DFT results

ScSn3 (P6_3/mmc, No. 194), (0001) surface plane, 5.6 Å film / vdW-DF-cx / work function: 4.12 eV